Computed values

BaPtBiO6 (P312), +0.5% uniaxial strain along [11-20] by DFT-PBEsol → lowest optical-branch frequency at the BZ center (negative for an imaginary mode) 89.35 cm⁻¹
Mg$_{2}$SrAs$_{2}$ (P$\bar{3}$m1), uniaxial [0001] strain of +1.5% by DFT-PBEsol → lowest optical-branch frequency at the BZ center (negative for an imaginary mode) 105.0 cm⁻¹, average κ$_{L}$ at 300 K 6.676 W/mK, in-plane (⊥ c) lattice thermal conductivity at 300 K 6.807 W/mK, κ$_{ph}$ ∥ c at 300 K 6.415 W/mK, directionally averaged lattice thermal conductivity at 300 K without isotope scattering 6.753 W/mK